Calculated properties

Calculations on Ca3BiPAs2 [P-6m2] with MACE-MPA-0 (machine-learned potential) yield a lowest ω_opt(Γ) (< 0 if imaginary) of 53.87 cm^-1.
Calculations on Cd2AsI [R3m] with DFT-LDA yield a lowest ω_opt(Γ) (< 0 if imaginary) of 28.72 cm^-1.
Calculations on BiSbS3 [R3m] (with the lattice vectors of BiSbSe3) with PBE+D3(BJ) yield a lowest ω_opt(Γ) (< 0 if imaginary) of 39.37 cm^-1.
With MACE-MPA-0 (machine-learned potential), we obtain for ordered InSb0.5As0.5 [P-4m2] (uniaxial strain ε = +3% along [001]) a lowest ω_opt(Γ) (< 0 if imaginary) of 39.00 cm^-1.
With PET-OMAD-S+D3(BJ) (machine-learned potential), we obtain for AlPS2Te2 [C2] (ε_biax = +3% in the (001) plane) a lowest ω_opt(Γ) (< 0 if imaginary) of 52.90 cm^-1.
Calculations on cubic aluminium phosphide (ε_biax = -0.8% in the (001) plane) with PET-OMat-S (machine-learned potential) yield a lowest ω_opt(Γ) (< 0 if imaginary) of 431.0 cm^-1.
With PET-MAD-S 1.6 (machine-learned potential), we obtain for PbCdSeTe [R3m] a lowest ω_opt(Γ) (< 0 if imaginary) of 52.61 cm^-1.
Calculations on Ga2In3BN6 [Amm2] with PET-OMAD-S (machine-learned potential) yield a lowest ω_opt(Γ) (< 0 if imaginary) of -696.1 cm^-1.
With PET-OMAD-S (machine-learned potential), we obtain for BiSbSeTe2 [Imm2] a lowest ω_opt(Γ) (< 0 if imaginary) of -41.69 cm^-1.
Calculations on Li6PAs [P4/mmm] with PET-OMAD-S (machine-learned potential) yield a lowest ω_opt(Γ) (< 0 if imaginary) of 75.38 cm^-1.
With GGA-PBEsol, we obtain for AgCuAl intermetallic [P3m1] (at 3 GPa) a lowest ω_opt(Γ) (< 0 if imaginary) of 86.67 cm^-1.
Calculations on B2NAs [P-4m2] (+1% biaxial strain in the (110) plane) with DFT-LDA (remark: doubtful: differences from other cells or methods may come from unequal k-meshes, smearings or other settings) yield a lowest ω_opt(Γ) (< 0 if imaginary) of 308.6 cm^-1.